Calculated properties

compound & case & method & remark & result \\
\hline
isolated neutral Sr–La atom pair & zero of energy at infinitely separated atoms, lowest electronic state obtained & scalar-relativistic MP2 & not checked against measurements & interaction energy (0.35 Å apart) 8273.1 eV; interaction energy (0.4 Å apart) 5661.0 eV; interaction energy (0.45 Å apart) 4050.8 eV; interaction energy (0.6 Å apart) 1737.5 eV; interaction energy (0.7 Å apart) 1020.5 eV; interaction energy (0.8 Å apart) 622.6 eV \\
gas-phase dissociative ionization e⁻ + MoCp2(NH2) → MoCp(NH2) + Cp⁺ + 2 e⁻ & - & PBE0-D3(BJ)//ωB97X-D3(BJ) & not checked against measurements & thermochemical threshold energy at 0 K 11.63 eV \\